Computed values

- InGaZnO₄ quenched into the amorphous state at 3 K ps⁻¹, In atom (neighbours O at 2.14, 2.18, 2.19, 2.23, 2.24 and 2.35 Å; nearest metal Ga at 2.96 Å; 4.55 Å from the defect) at interstitial H (charge 0; as H on metal; nearest metals Zn at 1.8 Å, Zn at 1.9 Å, In at 2.5 Å, Ga at 2.8 Å and Zn at 3.4 Å): r2SCAN meta-GGA (remark: a learned potential made the glass; the structure isn't a minimum in HSE06; this method's Ga and In couplings were 30 to 70% too small in two measured radicals; the isotropic part lacks core polarization; this form is never the stable one in HSE06) ¹¹⁵In Fermi contact hyperfine coupling -33.9 MHz, ¹¹⁵In hyperfine coupling tensor principal component (smallest in magnitude) -31.8 MHz, middle eigenvalue of the In-115 hyperfine matrix (ordered by magnitude) -34.6 MHz, ¹¹⁵In A-tensor principal value (largest by absolute value) -35.3 MHz